Simulation summary

Calculations on surface-bound atomic boron on copper (110) (1.8 B/nm², most stable site) with rev-vdW-DF2 yield a B vibrational frequency (lowest of three modes, frozen lattice) of 340 cm^-1, a median of the three boron vibration frequencies in the rigid-lattice approximation of 452 cm^-1 and a highest of the three vibrational frequencies of B (host atoms fixed) of 457 cm^-1.